Simulation summary

Hf3GeO8 (P-43m), antisite germanium on the hafnium sublattice
functional: r2SCAN with HSE06 band edges
number of unpaired electrons in the +2 charge state: 0.00
number of unpaired electrons in the +1 charge state: 1
number of unpaired electrons in the 0 charge state: 0.00
number of unpaired electrons in the -2 charge state: 0.00

cesium hexaiodostannate double perovskite(110) surface, terminated by half a layer of I, with Cs2SnI2 beneath
functional: r2SCAN+rVV10
average surface stress (f_xx + f_yy)/2 (positive in tension): 0.0 N/m

copper vanadium selenide (P-43m), silicon-for-vanadium substitution, growth conditions giving the lowest defect formation energy
functional: r2SCAN with HSE06 band edges
remark: further charges may be stable
defect formation energy at mid-gap: 0.91 eV

ferroelectric orthorhombic hafnia, silicon-aluminum pair (Si_Hf–Al_Hf)
functional: HSE06
association energy for (Al_Hf–Si_Hf)[0] formed from Al_Hf[0] + Si_Hf[0] (energy cost of separating the pair): 0.69 eV
association energy for (Al_Hf–Si_Hf)[−1] formed from Al_Hf[−1] + Si_Hf[0] (energy cost of separating the pair): 0.72 eV
association energy for (Al_Hf–Si_Hf)[−3] formed from Al_Hf[−1] + Si_Hf[−2] (energy cost of separating the pair): 0.38 eV